DFT results

TaRuRh$_2$ [P4/mmm] / BEEF-vdW / volume 14.9 Å³/atom
Ba$_5$Sb$_2$OTe [P4/mmm] / N12 / volume 37.5 Å³/atom
LaYO$_4$ [P1], +1.5% isotropic strain within the (010) plane / GGA-PBEsol / volume 14.1 Å³/atom
PrRhSi [P4/nmm] / SevenNet-0 (machine-learned potential) / volume 20.6 Å³/atom
BaSr$_2$Cd$_2$O$_5$ [C2/m] / TM / volume 16.2 Å³/atom
Ni$_2$AuGa [P4/mmm] / OFR2 / volume 12.8 Å³/atom
GaAlS2Se [Cm], -0.5% biaxial strain in the (100) plane / GGA-PBEsol / volume 22.2 Å³/atom
CdGa$_2$O$_4$ (cadmium gallium oxide) [P$\bar{4}$2m] / r²SCAN / volume 14.1 Å³/atom